According to r2SCAN, the (11-20) surface of AlBAs2 in R3m (9.3 Å film) (remark: doubtful: it includes the strain energy of another functional's geometry) has an E_surf of 0.7 J/m2.
According to PBEsol, a neutral vacancy on the O sublattice (VO) (site 4 of 6) in Hf₃NbO₈ in Pmm2 (24 atoms per supercell) (remark: doubtful) has a DOS near E_F (about ±0.4 eV) of 0.217 states/eV per atom.
According to HSEsol, a Se substitutional on S (SeS) (next to 5 Zr) in HfZr₃Si₄S₄ in I4mm (substituted fraction x = 1/8) has a calculated ε(lowest unoccupied) − ε(highest occupied) of 0.000 eV.
According to SCAN, Al₃PAs₂ in P3m1 (remark: doubtful: it includes the strain energy of another functional's geometry) has a formation enthalpy of -0.6 eV per atom.
At the SevenNet-l3i5 (machine-learned potential) level, the Li₂Ga₂Se₃S(0 1 0) surface in Cm (t_film = 3.9 Å) shows an E_surf of 0.1 J/m2.
According to PBE, the Cd₂HgSeTe₂(11-20) surface in P3m1 (t_film = 4.5 Å) (remark: doubtful: it includes the strain energy of another functional's geometry) has an E_surf of 0.1 J/m2.
At the HSE06@PBE level, the GeSiO₄(0 1 0) surface in Cmmm (t_film = 12.3 Å) shows an IP of 9.1 eV.
At the optB88-vdW level, a Sb substitutional on Te (SbTe) in WZrS₂Te₂ in P-6m2 (substituted fraction x = 1/8) (remark: doubtful) shows a DOS near E_F (about ±0.4 eV) of 0.546 states/eV per atom.
At the r2SCAN level, Mn2Co4TlGa in R-3m shows a maximum site-projected spin moment of 3.246 Bohr magnetons.
According to r2SCAN+rVV10, Si substituting for In in delafossite CuInO2 in R-3m (1 in 7) has a ΔE_sub of -1.2 eV.
At the LDA level, the HfTiC(11-20) surface in R3m (t_film = 4.8 Å) shows an E_vac − E_F of 3.1 eV.
At the LDA level, an Al substitutional on Sn (AlSn) (site 1 of 2) in SnSi₂Ge₃ in P3m1 (substituted fraction x = 1/8) (remark: doubtful) shows a net spin magnetic moment per cell of 0.006 Bohr magnetons and a maximum site-projected spin moment of 0.000 Bohr magnetons.
According to r2SCAN, the Pd₂GeSi(1 0 0) surface in Pmn2₁ (t_film = 3.5 Å) (remark: doubtful: it includes the strain energy of another functional's geometry) has an E_surf of 1.1 J/m2.
As measured, bulk CsCl (CsCl type, Pm-3m) has a band gap of 8.3 eV (mostly low-temperature values). According to PBEsol, the B2 cesium chloride(1 1 0) surface (t_film = 23.0 Å) has a calculated band gap of 4.6 eV.
According to LDA, the TaW₂Mo₂(1 0 0) surface in C2/m (t_film = 12.9 Å) has an E_vac − E_F of 4.1 eV.
According to SCAN, Sn₃GeO₈ in Cmmm has a calculated largest E_g near the Fermi energy of 1.452 eV and a calculated ε(lowest unoccupied) − ε(highest occupied) of 1.452 eV.